Simulation summary

Compound, Space group, System, Theory, Remark, Result, expt.
orthorhombic ScNiZn, No. 62, -, r2SCAN, -, mean E_vac for a set of vacancies 1.30 eV, -
rhombohedral Sr3Co2O6, No. 167, (11-23) surface, r2SCAN, may be polar, γ_surf 1.0 J/m², -
InTe2Se, P21/m, -, r2SCAN+rVV10, -, theoretical density 6.24 g/cm^3; energy above the lowest-energy combination of other phases 84 meV per atom; cohesive energy of the solid 2.86 eV/atom; density of states at the Fermi energy 0.18 per eV per atom, -
Fe3NiAs4, Pm, -, r2SCAN+rVV10, -, magnetization M 0.2 μB per atom, -
orthorhombic Fe5Al6, No. 71, -, r2SCAN, -, mean atomic volume 13 A^3/atom, -
InSiS3, P-31m, -, rev-vdW-DF2, -, mean atomic volume 22 A^3/atom, -
orthorhombic Rb2SnP2, No. 72, -, HSE06, -, magnetization M 0.0 μB per atom, -
orthorhombic ordered CdSe0.25S0.75, No. 31, -, r2SCAN, no self-trapped carrier was found, self-trapping energy of the hole polaron 0.00 eV, -
La27Pt17Cu, P1, -, r2SCAN, -, calculated E_gap 0.0 eV, -
orthorhombic RbCdAuS2, No. 54, -, r2SCAN, -, incompressibility 22 GPa, -
trigonal CsNb6Te8, No. 147, (10-10) surface, the study of adsorption in HSE06+D4 (starting from r2SCAN+rVV10's structures), -, adsorption energy E_ads of CO calculated using HSE06 with the D4 dispersion correction -2.59 eV, -
tetragonal UCoAs2, No. 129, (103) surface, r2SCAN, -, γ_surf 1.2 J/m², -
triclinic Zn8Ti7MoN16, No. 1, -, r2SCANh, -, calculated E_gap 1.3 eV, -
TbFeO3, Pnma, -, r2SCAN+U+rVV10, -, theoretical density 7.76 g/cm^3; energy above the lowest-energy combination of other phases -35 meV per atom, density 7.66 g/cm³ (orthorhombic perovskite)
tetragonal CeCu4Al2, No. 139, -, r2SCAN, -, mean E_vac for a set of vacancies 1.01 eV, -
MgBe2Te3, Cc, -, r2SCAN+rVV10, -, modulus of elasticity in shear 27 GPa; E 69 GPa, -
rhombohedral Zr3C2, No. 166, -, PBEsol, -, incompressibility 148 GPa, -
chalcopyrite lithium indium telluride, -, (110) surface, r2SCAN, "on (110), next to In and Te", DFT-r2SCAN reaction barrier for H2 dissociation from the adsorbed molecular precursor 1.48 eV; r2SCAN E_act for surface dissociation of H2 (gas-phase initial state) 1.391 eV; final-state energy for H2 dissociation onto adjacent sites (r2SCAN) 0.34 eV; r2SCAN transition-state energy for H2 dissociation 1.39 eV, -
tetragonal MnTaO4, No. 109, -, r2SCAN, -, theoretical density 7.45 g/cm^3; energy above the lowest-energy combination of other phases 7 meV per atom; cohesive energy of the solid 6.43 eV/atom, -
triclinic Ba7Cu24ZnO32, No. 1, -, r2SCAN+U, -, magnetization M 0.0 μB per atom, -
orthorhombic Cu3GeS4, No. 31, -, r2SCAN, -, magnetization M 0.0 μB per atom, -
orthorhombic NaPt2Ga4, No. 62, (201) surface, r2SCAN, -, γ_surf 0.8 J/m², -
tetragonal Hf2IrAl8, No. 123, -, r2SCAN, -, mean E_vac for a set of vacancies 1.01 eV, -
Zn6Ti36PN23, Cm, no spin, r2SCAN, -, enthalpy of formation -1.5 eV/atom, -